First-principles data

| Compound | Symmetry | Case | Method | Result | measured |
|---|---|---|---|---|---|
| Mg3Al2P4 | C2/c | - | mTASK | calculated minimum direct energy gap 2.991 eV | - |
| cubic Cu3N | - | strained +3.6% in shear between [001] and [110] | M06 | calculated minimum direct energy gap 2.366 eV | Cu3N (Pm-3m): smallest direct gap 1.77 eV (direct Tauc gap, N-rich film sputtered in N2+Ar at 3.5 Pa, surface oxidised, transmission) |
| O3-NaScO2 | R-3m | +4.5% shear strain between [0001] and [1-100] | DD-RSH-CAM | calculated minimum direct energy gap 8.124 eV; median optical excitation energy 12.13 eV | - |
| Li2AlGaSe2Te2 | P1 | - | HSE06 hybrid DFT | calculated minimum direct energy gap 1.501 eV | - |